## GaP, silicon substitutional on phosphorus, charge 0, spin 1/2, about Cs symmetry, nucleus: P with 4 Ga at 2.36 to 2.39 Å, 3.82 Å from the atom with the most spin, mean of 2 alike
DD-PBE0 on HSE06 geometries results
remark: probably depends on the cell's size; sensitive to the k-mesh; the isotropic part lacks core polarization
isotropic ³¹P hyperfine coupling a: 19.2 MHz
axial ³¹P hyperfine coupling b (A∥ = a + 2b): 19.5 MHz